Computed values

According to r²SCAN with spin–orbit coupling, CB electrons in Ba<sub>2</sub>YGeS<sub>5</sub> (space group Cmc2<sub>1</sub>) (remark: The undoped crystal's own electrons and holes change the coefficient by 10 μV/K or more up to 10²⁰ per cm³ at 300 K, up to 10²¹ at 600 K and up to 10²¹ at 900 K, and the second set's often at heavier doping and lower temperature too. Those values, of which some even have their sign reversed, hang on the overlap, and on giving electrons and holes the same relaxation time. r2SCAN can close a real gap. HSE06 gives these bands no gap) has a maximum power factor per unit relaxation time (PF/τ) at 300 K of 0.038 ×10¹⁰ W/(m K² s).
According to r²SCAN with spin–orbit coupling, CB electrons in Na<sub>2</sub>AuSb (space group Cmcm) (remark: The undoped crystal's own electrons and holes change the coefficient by 10 μV/K or more up to 10¹⁸ per cm³ at 600 K and up to 10¹⁹ at 900 K, and the second set's often at heavier doping and lower temperature too. Those values hang on the gap, and on giving electrons and holes the same relaxation time. r2SCAN usually makes a gap too narrow. HSE06 gives these bands a gap of 0.53 eV) has a highest power factor normalised by the relaxation time at 300 K with a Seebeck coefficient of magnitude no less than 100 microvolts per K of 5.9 ×10¹⁰ W/(m K² s), a highest power factor normalised by the relaxation time at 600 K with a Seebeck coefficient of magnitude no less than 100 microvolts per K of 21 ×10¹⁰ W/(m K² s) and a highest power factor normalised by the relaxation time at 900 K with a Seebeck coefficient of magnitude no less than 100 microvolts per K of 44 ×10¹⁰ W/(m K² s).
According to r²SCAN with spin–orbit coupling, CB electrons in PdSnSe<sub>4</sub> (space group C2/m) (remark: The undoped crystal's own electrons and holes change the coefficient by 10 μV/K or more up to 10¹⁹ per cm³ at 300 K, up to 10²⁰ at 600 K and up to 10²⁰ at 900 K, and the second set's often at heavier doping and lower temperature too. Those values hang on the gap, and on giving electrons and holes the same relaxation time. r2SCAN usually makes a gap too narrow. HSE06 gives these bands a gap of 0.32 eV) has a highest power factor normalised by the relaxation time at 300 K with a Seebeck coefficient of magnitude no less than 100 microvolts per K of 21 ×10¹⁰ W/(m K² s).
At the HSE06 with spin–orbit coupling level, electrons in NaCl3 (space group Pnma) shows a maximum power factor per unit relaxation time (PF/τ) at 300 K of 16 ×10¹⁰ W/(m K² s), a maximum power factor per unit relaxation time (PF/τ) at 600 K of 18 ×10¹⁰ W/(m K² s) and a maximum power factor per unit relaxation time (PF/τ) at 900 K of 17 ×10¹⁰ W/(m K² s).
At the r²SCAN with spin–orbit coupling level, holes in the valence band of CaSn<sub>4</sub>Te<sub>5</sub> (space group Immm) (remark: The undoped crystal's own electrons and holes change the coefficient by 10 μV/K or more up to 10¹⁸ per cm³ at 600 K and up to 10¹⁹ at 900 K, and the second set's often at heavier doping and lower temperature too. Those values hang on the gap, and on giving electrons and holes the same relaxation time. r2SCAN usually makes a gap too narrow. HSE06 gives these bands a gap of 0.40 eV) shows a maximum power factor per unit relaxation time (PF/τ) at 300 K of 16 ×10¹⁰ W/(m K² s), a maximum power factor per unit relaxation time (PF/τ) at 600 K of 42 ×10¹⁰ W/(m K² s) and a maximum power factor per unit relaxation time (PF/τ) at 900 K of 67 ×10¹⁰ W/(m K² s).
At the HSE06 with spin–orbit coupling level, CB electrons in LuBiO<sub>3</sub> (space group Pnma) shows a maximum power factor per unit relaxation time (PF/τ) at 300 K of 16 ×10¹⁰ W/(m K² s), a maximum power factor per unit relaxation time (PF/τ) at 600 K of 30 ×10¹⁰ W/(m K² s) and a maximum power factor per unit relaxation time (PF/τ) at 900 K of 37 ×10¹⁰ W/(m K² s).
According to HSE06 with spin–orbit coupling, CB electrons in SrIn<sub>2</sub>P<sub>2</sub> (space group R-3m) has a maximum power factor per unit relaxation time (PF/τ) at 300 K of 30 ×10¹⁰ W/(m K² s), a maximum power factor per unit relaxation time (PF/τ) at 600 K of 75 ×10¹⁰ W/(m K² s) and a maximum power factor per unit relaxation time (PF/τ) at 900 K of 120 ×10¹⁰ W/(m K² s).
According to r²SCAN with spin–orbit coupling, CB electrons in BaGaAlO<sub>4</sub> (space group C2) has a maximum power factor per unit relaxation time (PF/τ) at 300 K of 2.7 ×10¹⁰ W/(m K² s), a maximum power factor per unit relaxation time (PF/τ) at 600 K of 7.4 ×10¹⁰ W/(m K² s) and a maximum power factor per unit relaxation time (PF/τ) at 900 K of 13 ×10¹⁰ W/(m K² s).
At the HSE06 with spin–orbit coupling level, holes in the valence band of SbAs<sub>3</sub>Se<sub>6</sub> (space group P2<sub>1</sub>/m) shows a maximum power factor per unit relaxation time (PF/τ) at 300 K of 9.8 ×10¹⁰ W/(m K² s), a maximum power factor per unit relaxation time (PF/τ) at 600 K of 16 ×10¹⁰ W/(m K² s) and a maximum power factor per unit relaxation time (PF/τ) at 900 K of 22 ×10¹⁰ W/(m K² s).
At the r²SCAN with spin–orbit coupling level, holes in antiperovskite Sc3InC (space group Pm-3m) (remark: The undoped crystal's own electrons and holes change the coefficient by 10 μV/K or more up to 10²⁰ per cm³ at 300 K, up to 10²⁰ at 600 K and up to 10²¹ at 900 K, and the second set's often at heavier doping and lower temperature too. Those values, of which some even have their sign reversed, hang on the overlap, and on giving electrons and holes the same relaxation time. r2SCAN can close a real gap. HSE06 gives these bands no gap) shows a maximum power factor per unit relaxation time (PF/τ) at 300 K of 7.6 ×10¹⁰ W/(m K² s), a maximum power factor per unit relaxation time (PF/τ) at 600 K of 23 ×10¹⁰ W/(m K² s) and a maximum power factor per unit relaxation time (PF/τ) at 900 K of 31 ×10¹⁰ W/(m K² s).
According to HSE06, CB electrons in SmSF (space group P4/nmm) has a maximum power factor per unit relaxation time (PF/τ) at 300 K of 3.0 ×10¹⁰ W/(m K² s), a maximum power factor per unit relaxation time (PF/τ) at 600 K of 8.5 ×10¹⁰ W/(m K² s) and a maximum power factor per unit relaxation time (PF/τ) at 900 K of 15 ×10¹⁰ W/(m K² s).
At the r²SCAN with spin–orbit coupling level, CB electrons in Ba<sub>2</sub>BiO<sub>4</sub> (space group P1) (remark: The undoped crystal's own electrons and holes change the coefficient by 10 μV/K or more up to 10¹⁸ per cm³ at 300 K, up to 10¹⁹ at 600 K and up to 10²⁰ at 900 K, and the second set's often at heavier doping and lower temperature too. Those values hang on the gap, and on giving electrons and holes the same relaxation time. r2SCAN usually makes a gap too narrow. HSE06 gives these bands a gap of 0.59 eV) shows a maximum power factor per unit relaxation time (PF/τ) at 300 K of 15 ×10¹⁰ W/(m K² s), a maximum power factor per unit relaxation time (PF/τ) at 600 K of 33 ×10¹⁰ W/(m K² s) and a maximum power factor per unit relaxation time (PF/τ) at 900 K of 46 ×10¹⁰ W/(m K² s).